MACE-MPA-0 (machine-learned potential) gives the (110) surface plane of CsCl-type PdIn (slab thickness = 6.9 Å) a specific surface energy of 0.67 J/m^2.
DFT (PBE) gives the (100) surface plane of α-PbO2-type GeO2 (slab thickness = 6.6 Å) an electron affinity χ of 6.48 eV.
mBJ predicts that the C(N) defect (next to 2 In, 2 Sc and 2 Y) in Y2ScInN4 in Pmmm (1 of 16 replaced) has a calculated widest band gap in the vicinity of the Fermi level of 1.260 eV and a calculated E_gap (HOMO-LUMO) of 0.000 eV.
DFT (PBE) gives GaBNSb in R3m a calculated band gap E_g of 0.00 eV.